| crystal | space group | case | theory | remark | ω_max(Γ) [cm^-1] |
|---|---|---|---|---|---|
| B3N2P | #44 | - | GFN1-xTB (tight binding) | without LO-TO splitting | 982 |
| PtZr6Sb2 | #189 | +3.6% (11-20) biaxial strain | DFT-r2SCAN | without LO-TO splitting | 215 |
| AlPO4 | #4 | -1.2% (001) biaxial strain | DFT-r2SCAN | without LO-TO splitting | 1265 |
| Zn4Cu6VTa | #139 | [110], [001] shear strain component = +2.4% | DFT-PBEsol | without LO-TO splitting | 283 |
| Ga3NP2 | Imm2 | - | PET-OMAD-S (machine-learned potential) | without LO-TO splitting | 570 |
| Nb3Ti2N5 | #187 | - | DFT-PBEsol | without LO-TO splitting | 638 |
| Sn5S2Te3 | Cm | -2% biaxial strain in the (001) plane | SevenNet-0 (machine-learned potential) | doubtful: it relaxed to a cell whose proportions differ from the given one's by over 8%; without LO-TO splitting | 179 |
| ZnRuY | #187 | - | DFT-PBEsol | without LO-TO splitting | 239 |